Simulation summary

Sr<sub>3</sub>Ir on top of Al<sub>2</sub>O<sub>3</sub>; r²SCAN (remark: a learned potential made the glass; this method failed a lab check: effective work function on HfO₂); effective work function: 3.262 eV
Fm-3m Mg2Sn(111) on R-3m RbNdS2(0001); r2SCAN+rVV10 with HSE06 band edges (remark: 4f levels left out); valence offset (film less substrate): 0.15 eV; conduction offset (film less substrate): -2.89 eV
AuZn(110) on top of AgInTe<sub>2</sub>(110); r2SCAN+rVV10 (remark: this method failed a lab check: work of separation); work of separation: 1.06 J/m²
Cmcm Pd3S(001) on P21/c La2SiO5(010); r2SCAN+rVV10 with HSE06 band edges (remark: this method failed a lab check: a barrier's change between two metals on one substrate); electron barrier: 3.09 eV; hole barrier: 3.15 eV
Ag<sub>4</sub>SiO<sub>4</sub>(101) with a WC(10-11) overlayer; r2SCAN+rVV10 with HSE06 band edges (remark: this method failed a lab check: a barrier's change between two metals on one substrate); electron barrier: 0.44 eV; hole barrier: 1.35 eV
InP/In0.875Al0.125As on InP(001); HSE06 + SOC; electron barrier from the first layer into the second: -0.296 eV; hole barrier from the first layer into the second: -0.488 eV; calculated first layer's gap: 1.384 eV; calculated second layer's gap: 0.600 eV
P63/mmc Hf2S(0001) on Ia-3 Y2O3(110); r2SCAN+rVV10 (remark: this method failed a lab check: work of separation); work of separation: 1.76 J/m²
SrCN<sub>2</sub>(01-12) with a TiN(100) overlayer; r2SCAN+rVV10 with HSE06 band edges (remark: this method failed a lab check: a barrier's change between two metals on one substrate); electron barrier: 1.25 eV; hole barrier: 3.16 eV